Within r2SCAN, Ba2Ag2HfSe5 (space group C2/m) is found to have a band gap Eg neglecting spin-orbit coupling (r2SCAN) of 0.47 eV.

C2H3InO5 (space group I-42d) was studied in r2SCAN, where its band gap Eg neglecting spin-orbit coupling (r2SCAN) equals 5.10 eV.

Within r2SCAN, Tl2ZrBr5F (space group I4mm) is found to have a band gap Eg neglecting spin-orbit coupling (r2SCAN) of 2.66 eV.

SrMg2N2 (space group P-3m1) was studied in r2SCAN, where its band gap Eg neglecting spin-orbit coupling (r2SCAN) equals 2.42 eV.

Within r2SCAN, C10H11NO4 (space group P-1) is found to have a band gap Eg neglecting spin-orbit coupling (r2SCAN) of 2.96 eV.

HgZrTeO6 (space group P-31c) was studied in r2SCAN, where its band gap Eg neglecting spin-orbit coupling (r2SCAN) equals 1.86 eV.

BaCaHgSb2 (space group Cmc21) was studied in r2SCAN, where its band gap Eg neglecting spin-orbit coupling (r2SCAN) equals 0.43 eV.

Within r2SCAN, SrNi2P3 (space group P21/c) is found to have a band gap Eg neglecting spin-orbit coupling (r2SCAN) of 0.08 eV.

Within r2SCAN, Na2SrHfS4 (space group P2/m) is found to have a band gap Eg neglecting spin-orbit coupling (r2SCAN) of 1.66 eV.

RbCuO (space group I4/mmm) was studied in r2SCAN, where its band gap Eg neglecting spin-orbit coupling (r2SCAN) equals 1.49 eV.

Cs2AgTaS4 (space group Fddd) was studied in r2SCAN, where its band gap Eg neglecting spin-orbit coupling (r2SCAN) equals 2.87 eV.

Within r2SCAN, Fr2HfTe3O12 (space group R-3m) is found to have a band gap Eg neglecting spin-orbit coupling (r2SCAN) of 2.29 eV.